Simulation summary

a Ga dangling bond (backed by two Sb and one O) near the interface of Al2O3 on Ga-terminated GaSb(001), 0.0 Å into the GaSb from interface 1, the upper cation-terminated (001) face of GaSb against Al2O3, Fermi level at the VBM of GaSb, against H2 molecules by HSE06 (remark: one site in one model; not checked against measurements) → defect formation energy from the H-passivated site, charge state +1 0.18 eV, defect formation energy from the H-passivated site, charge state 0 0.63 eV, defect formation energy from the H-passivated site, charge state -1 0.92 eV